amorphous In-Ga-Zn oxide (In:Ga:Zn = 1:2:1), O atom (neighbours Ga at 1.85 Å (which has 5 O), Ga at 1.87 Å (5 O), In at 2.11 Å (6 O)), defect-free, quenched sample 7 / r2SCAN ΔSCF (remark: not checked against measurements; a learned potential made the glass) / core-level O 1s binding-energy shift (relative to its element's mean in the defect-free film) -0.58 eV
an O vacancy near the interface of orthorhombic Hf0.5Zr0.5O2(100) on amorphous Al2O3, 0.1 Å into the orthorhombic Hf0.5Zr0.5O2 from interface 2, at a site bonded to 1 Al + 1 Hf + 1 Zr / HSE (remark: one site in one model; this method missed its lab check) / transition level above valence band of orthorhombic Hf0.5Zr0.5O2 (+2/0) 4.29 eV / transition level below conduction band of orthorhombic Hf0.5Zr0.5O2 (+2/0) 1.27 eV / transition level above valence band of amorphous Al2O3 (+2/0) 3.82 eV / transition level below conduction band of amorphous Al2O3 (+2/0) 1.62 eV
monoclinic gallium(III) oxide, Va_{O}–Va_{O} complex, charge +1, spin 1/2, on the O site with 3 Ga at a mean 1.91 Å and the O site with 3 Ga at a mean 1.87 Å, about C1 symmetry, nucleus: O with 3 Ga at 1.85 to 1.95 Å, 1.9 Å from the atom with the most spin / r2SCAN on HSE06 geometries (remark: this charge is never the stable one; in a test radical the isotropic part was over 25% off the all-electron value) / isotropic ¹⁷O hyperfine coupling a -24.6 MHz / axial ¹⁷O hyperfine coupling b (A∥ = a + 2b) -6.54 MHz
interstitial Cl in non-crystalline In-Zn oxide of metal ratio In:Zn = 1:2, mean of the values at the individual sites / HSE06 (relaxed in HSE06) (remark: a learned potential made the glass; not checked against measurements; a lower hop is often missed; one hop doesn't show how mobile it is; the sites that gave a value needn't be typical) / lowest single-hop barrier (charge -1, Cl moves to another place) 1.04 eV
initially bare CoSi2(111), ending in a Si-Co-Si trilayer, after adsorbing 12.8 S per nm², 1.10 nm² cell / r2SCAN+rVV10 (remark: a rebuilt layer, which a real surface needn't reach) / mean Bader charge before the modification (surface Si bonded to 1 S of the added atoms) 0.41 e / mean Bader charge after the modification (surface Si bonded to 1 S of the added atoms) 0.89 e / mean length of the intact back bonds to Co before the modification (surface Si bonded to 1 S of the added atoms) 2.264 Å / mean length of the intact back bonds to Co after the modification (surface Si bonded to 1 S of the added atoms) 2.263 Å
alpha-quartz silica [P3₂21], Sn_{Si}–Naᵢ complex, charge 0, spin 1/2, about C1 symmetry, nucleus: O with 2 Si at 1.61 to 1.62 Å, 3.46 Å from the atom with the most spin / PBEsol on HSE06 geometries / isotropic ¹⁷O hyperfine coupling a -13.8 MHz / axial ¹⁷O hyperfine coupling b (A∥ = a + 2b) -1.60 MHz / quadrupole coupling eQVzz/h of ¹⁷O -5.15 MHz / net spin on the atom (in its Voronoi cell) 0.031 electrons
m-hafnia, N_{O}–Ta_{Hf} complex, O site in a shell of 3 Hf, mean radius 2.08 Å, charge states +3 and +2 with net moments of 1 μB and 0 μB respectively, the +2 state being metastable / HSE (remark: one charge is never the lowest (negative U); the pair isn't bound at some charges; such values missed their lab check) / relaxation energy (charge +3, from the geometry of charge +2) 1.30 eV / Huang Rhys factor (charge +3, from the geometry of charge +2) 35 / effective phonon energy (charge +3, along the +3/+2 configuration coordinate) 32 meV / relaxation energy (charge +2, from the geometry of charge +3) 1.29 eV / Huang Rhys factor (charge +2, from the geometry of charge +3) 35 / effective phonon energy (charge +2, along the +3/+2 configuration coordinate) 32 meV
cubic gallium arsenide, As_{Ga}–S_{As} complex, q = +1, C3v / RPBE at r2SCAN's lattice / mean distance from S to 3 Ga neighbours (for the defect's S, 64-site cell, one k-point) 2.364 Å
zinc blende ZnS, Cl_{S}–Va_{S} complex, ground-state structure at each charge state q / HSE (remark: the pair may not be bound; energies and stresses disagree on it; not checked against measurements) / pressure coefficient of the transition level's height above the valence band (+3/+1) -127 meV/GPa / pressure coefficient of the transition level's depth below the conduction band (+3/+1) 190 meV/GPa
monoclinic ZrO2 [P21/c], Sr on Zr's site, net spin 1 μB at charge +1 and 0 μB at charge 0 / HISS (remark: the same atoms are lower as another defect; such values missed their lab check) / emission width at 0 K (electron capture at charge +1) 0.61 eV
(101̄4) facet of MgCl₂, reaction Mg(CH3COO)* + Cl* → Mg vacancy + MgCl(CH3COO)(g) at a top Mg atom (originally bonded to 5 Cl), cell area 1.56 nm² / ωB97M-V//r2SCAN+rVV10 (remark: not checked against measurements) / desorption energy of the etch product 3.41 eV
rutile tin dioxide, Ga_{Sn}–Hᵢ complex, charge +1, spin 1/2, about C1 symmetry, nucleus: O with 2 Sn at 2.18 Å, 1 Ga at 2.25 Å and 1 H at 2.45 Å, with the most spin / r2SCAN on HSE06 geometries / quadrupole coupling eQVzz/h of ¹⁷O -9.56 MHz / net spin on the atom (in its Voronoi cell) 0.719 electrons
OH on acac-precovered Ir(111) (3.1 acac/nm²), 1.61 nm² cell, acac: acetylacetonate / rev-vdW-DF2 (remark: this method missed its lab check on clean surfaces; the layer rearranges into a lower form than its reference; an adsorbed state may be short-lived; the layer has a lower arrangement that the search missed; the search may have missed a lower arrangement of the layer) / formation energy (against H2O(g) and H2(g)) 0.20 eV
reaction ZrCpCl3* + Al* → ZrCpCl2* + AlCl* on Al-terminated D023-ZrAl3(110) / rev-vdW-DF2 (remark: this method puts whole depositions too far uphill) / reaction energy (each species adsorbed separately) -0.16 eV
α-Al2O3 [R-3c], C on O's site next to Si on Al's site, charge +2, spin 1/2, about C1 symmetry, nucleus: O with 4 Al at 1.83 to 1.99 Å, 2.51 Å from the atom with the most spin / HSE / isotropic ¹⁷O hyperfine coupling a -18.5 MHz / axial ¹⁷O hyperfine coupling b (A∥ = a + 2b) -9.20 MHz / quadrupole coupling eQVzz/h of ¹⁷O 2.51 MHz / field-gradient asymmetry η 0.27 / net spin on the atom (in its Voronoi cell) 0.053 electrons / net s spin on the atom (in its PAW sphere) 0.002 electrons
rutile TiO2 [P42/mnm], Pt on Ti's site, charge +2, spin 1, about C1 symmetry, nucleus: O with 3 Ti at 1.91 to 2.00 Å, 2.77 Å from the atom with the most spin, mean of 2 alike / HSE (remark: the sign means little, as η is near 1) / quadrupole coupling eQVzz/h of ¹⁷O 1.46 MHz / field-gradient asymmetry η 0.90
the gas-phase ligand exchange Rh(acac)(cod) + Al(CH3)2Cl → Rh(cod)Cl + Al(acac)(CH3)2, acac: acetylacetonate, cod: 1,5-cyclooctadiene / ωB97M-V//ωB97X-D3(BJ) (remark: not checked against measurements) / reaction enthalpy at 298 K -40.9 kJ/mol / Gibbs energy of reaction at 100 °C and 1 bar -43.9 kJ/mol / Gibbs energy of reaction at 200 °C and 1 bar -45.2 kJ/mol / Gibbs energy of reaction at 300 °C and 1 bar -46.6 kJ/mol / Gibbs energy of reaction at 400 °C and 1 bar -48.0 kJ/mol
LaAlO₃ glass, reaction Al-O + H2S → Al-SH + H-O of one molecule with one Al-O bond, at a representative 1.78 Å Al–O bond, attacked Al coordinated by 4 O, leaving O by 2 Al and 2 La at 95°, 100° and 135° to the bond / r2SCAN+rVV10 (remark: this method missed its lab check on reaction energies; a learned potential made the glass; other bonds change too; the search is unsure in glasses with a metal; the molecule falls apart with no barrier; includes a lasting rearrangement of the glass) / free energy of reaction (each gas at 1 bar, 25 °C) 3.22 eV / free energy of reaction (each gas at 1 bar, 400 °C) 3.87 eV / free energy of reaction (each gas at 1 bar, 900 °C) 4.70 eV
titanium trialuminide [I4/mmm], D022 structure, [100] tensile loading, all other stress components relaxed to zero / GGA-PBEsol / true tensile stress (at 1% tensile strain) 1.58 GPa / true tensile stress (at 2.5% tensile strain) 3.94 GPa / true tensile stress (at 5% tensile strain) 7.77 GPa / true tensile stress (at 7.5% tensile strain) 11.4 GPa / true tensile stress (at 10% tensile strain) 14.7 GPa / true tensile stress (at 12.5% tensile strain) 16.8 GPa
reaction SiH3Cl* → SiH3* + Cl* on Si-terminated MnP-type RhSi(011) (axes b < a < c) precovered with 4.4 CH2CHCH2 per nm², A = 1.58 nm² / harmonic transition-state theory on rev-vdW-DF2 (remark: this method missed its lab check on clean surfaces' barriers; an adsorbed state may be short-lived; the layer rearranges into a higher form than its reference, and a lower one may exist; the path may rise further; only an estimate, as no saddle converged) / log10 of the forward rate constant in s⁻¹ (200 °C) -2.1 / log10 of the forward rate constant in s⁻¹ (300 °C) 0.3 / log10 of the forward rate constant in s⁻¹ (400 °C) 1.9
iridium oxide [P4₂/mnm], sulfur hopping between interstitial positions, S on the O site with that atom kicked out in the ground state, along the fastest diffusion direction, [001], at 1 bar S₂, assuming a dilute solution and no compound formation / RPBE + harmonic transition-state theory on rescaled r2SCAN geometries and vibrations (remark: not checked against measurements) / log10 of the permeability in atoms/(m s) (100 °C) -54.3 / log10 of the permeability in atoms/(m s) (400 °C) -22.4 / log10 of the permeability in atoms/(m s) (800 °C) -7.6
gas-phase oxidative addition Ir(hfac)(CO)2 + N2H4 → Ir(hfac)(NH2)2(CO)2, hfac: hexafluoroacetylacetonate / r2SCAN-D4//ωB97X-D3(BJ) (remark: the same calculation in ωB97M-V missed its lab check on activation energies; spin-contaminated) / activation enthalpy at 298 K (from separated reactants, singlet path) 135.9 kJ/mol
interstitial H near the interface of amorphous Al2O3 on amorphous Si3N4, 2.3 Å into the amorphous Si3N4 from interface 2, bonded to 1 N at charge +1, bonded to 1 Si at charge -1 / TASK (remark: one site in one model; the same calculation in HSE06 missed its lab check) / transition level above valence band of amorphous Si3N4 (+1/-1) 1.83 eV
bare (0001)-oriented cobalt surface, ordered monolayer of the phosphonic acid C11H26NO3P (R-PO(OH)2 → RPO3H* + ½ H2, R = 11-aminoundecyl), coverage 4.76 molecules nm⁻², 1 per surface cell / rev-vdW-DF2 / number of gauche bonds in the tails 0 per cell / mean number of bonds to the surface 2 per molecule / mean bond length from the molecule's O to the surface's Co 2.04 Å